DFT results

compound  symmetry  case  functional  remark  result
Ta3NbMo2  I4/mmm  I4/mmm order with 67% unlike pairs  WC  doubtful: it includes the strain energy of another functional's geometry  formation energy -0.12 eV/atom
Pt5PbP  P4/mmm, tetragonal  -  WC  -  average DOS within approximately ±0.2 eV of the Fermi level 0.350 states/eV per atom